Calculated properties

1. thermally driven ALD of CoSi2 on (111)-oriented, Si-terminated CoSi2 with the pulse sequence Co(MeNC(Me)NMe)2 → Si2H6, doses: 10 Pa for 2 s then 100 Pa for 10 s, with 5 s purges, Me-amd: N,N'-dimethylacetamidinate: a mean-field microkinetic model on rev-vdW-DF2 (worse than guessing on published processes) (remark: this model missed its lab check; growth from the precursor alone may be false; the precursor already loosens a ligand as it lands; the model has no sink for the precursor's carbon, so any that stays limits growth; self-limited growth, with solid C favoured; the amount may depend on the film's assumed reach) net growth per cycle (GPC) of Co at 200 °C 16 atoms/nm², net growth per cycle (GPC) of Si at 200 °C 32 atoms/nm²